Computed values

Task: estimate the HSE result for GdAsO4 (I41/amd, #141) (under +3.38% shear between [110] and [001]).
Answer: lowest zone-centre optic mode frequency (negative when imaginary) 99.33 cm^-1

Q: What does GGA-PBEsol give for HfZr2Cu (P4/mmm, #123) (-0.8% isotropic strain within the (001) plane)?
A: The lowest zone-centre optic mode frequency (negative when imaginary) is 93.76 cm^-1.

Q: What does MEAM (force field) give for PdAl2 (Fm-3m, #225) (+1.2% isotropic strain within the (001) plane)?
A: The lowest zone-centre optic mode frequency (negative when imaginary) is 213.9 cm^-1.

Task: estimate the HSE result for ε-Ni3N (+2.4% isotropic strain within the (10-10) plane).
Answer: lowest zone-centre optic mode frequency (negative when imaginary) 131.3 cm^-1